| formula | symmetry | theory | remark | energy of mixing from SrIrGe3 and SrIrSi3 in the I4mm structure [meV/atom] |
|---|---|---|---|---|
| orthorhombic IrSrSi<sub>2</sub>Ge | Fmm2 | rMS-RPBEl | doubtful: it includes the strain energy of another functional's geometry | -4.740 |
| orthorhombic Ir<sub>2</sub>Sr<sub>2</sub>Si<sub>5</sub>Ge | Amm2 | rMS-RPBEl | doubtful: it includes the strain energy of another functional's geometry | -4.657 |